alpha-GeTe, germanium-site indium by hybrid DFT (HSE06) -> In–Te nearest-neighbour bond length for charge 0 2.95 Å, off-centre displacement of the In atom at charge 0 0.05 Å, In–Te nearest-neighbour bond length for charge -1 3.06 Å, off-centre displacement of the In atom at charge -1 0.13 Å